Calculated properties

Within HISS, C on Si's site near the interface of nitrided SiO2 on the polar faces of 4H-SiC (1.1 Å into the 4H-SiC from interface 2, the C face, (000-1), of 4H-SiC against nitrided SiO2, at a site bonded to 2 C + 2 N) (remark: one site in one model; the same calculation in HSE06 missed its lab check) is found to have a U_eff = E(q+1) + E(q−1) − 2E(q) at q = -2 of 1.67 eV.